First-principles data

| formula | space group | system | functional | result |
|---|---|---|---|---|
| PbGe3 | R3m | - | optB86b-vdW | density of states within about 0.2 eV of the Fermi energy 0.159 states/eV per atom |
| CuInSn | R-3m | - | WC | density of states within about 0.2 eV of the Fermi energy 0.387 states/eV per atom |
| Pd4PtAg4 | I4/mmm | -1% strain applied along the [001] axis | HSE06 | density of states within about 0.2 eV of the Fermi energy 0.349 states/eV per atom; E_strained − E_unstrained 0.170 meV/atom; σ (uniaxial, tension positive) -0.559 GPa |
| V2CrFe | Fm-3m | - | WC | density of states within about 0.2 eV of the Fermi energy 0.513 states/eV per atom; Fermi velocity averaged over the Fermi surface 2.776 10⁵ m/s |
| Hf2AlSi2 | Immm | - | r2SCAN+SOC | density of states within about 0.2 eV of the Fermi energy 0.380 states/eV per atom |
| HfAu2Zn | P4/mmm | - | LDA+SOC | density of states within about 0.2 eV of the Fermi energy 0.602 states/eV per atom |
| CaLu2Ru | P4/mmm | - | LAK | density of states within about 0.2 eV of the Fermi energy 0.487 states/eV per atom |
| Ru3Rh | P63/mmc | - | AM05 | density of states within about 0.2 eV of the Fermi energy 0.878 states/eV per atom |